DFT results

With r²SCAN, we obtain for Li2PuZr2S6 in C2/m a ΔE<sub>f</sub> of -1.82 eV atom⁻¹.
With r2SCAN+rVV10, we obtain for Np<sub>2</sub>ZrS<sub>6</sub> in C2/m a V<sub>zz</sub>(Zr) of 3.52 ×10²¹ V/m², a quadrupole asymmetry parameter for zirconium of 0.24, an absolute value of the nuclear quadrupole coupling constant of zirconium of 15.0 MHz and a highest NQR transition frequency for Zr of 4.44 MHz.
Calculations on Zn<sub>5</sub>Bi in P6/mmm with r²SCAN yield an unscreened intraband plasma energy of 8.21 eV, a lowest bare plasma energy over all polarisations of 7.45 eV, an energy of the lowest-lying plasmon of 12.65 eV, a plasmonic FOM (−Re ε/Im ε) at 633 nm of 0.98, a solar absorptance at zero transmittance of 17 % and a visible light transmission (VLT) through a 10 nm film of 10 %.
With r²SCAN, we obtain for ErCo2B2 in I4/mmm an avg. Im ε<sub>inter</sub> for λ from 800 to 2500 nm of 23.
Calculations on MgUF<sub>5</sub> in C2/c with r2SCAN+U shifted to the HSE06 gap yield a refractive index n (λ → ∞) of 1.51, a high-frequency dielectric constant of 2.29, an index of refraction n for 589 nm light of 1.54, a Δn(λ → ∞) of 0.010, a birefringence Δn at 589 nm of 0.011 and a direct absorption onset at α = 1 μm⁻¹ of 3.20 eV.
With r²SCAN, we obtain for CsYCdF<sub>6</sub> in Imma a CBM effective mass of 0.60 m0.
With r2SCAN with spin–orbit coupling, we obtain for FrInO2 in I-42d a VB spin splitting of 8 meV and a SOC-induced conduction-band spin splitting of 0.00 meV.
With r²SCAN, we obtain for Ca3Mg2Pt3 in P63/mcm a width of the photon-energy range with hyperbolic dispersion of 0.00 eV and an avg. Im ε<sub>inter</sub> for λ from 800 to 2500 nm of 43.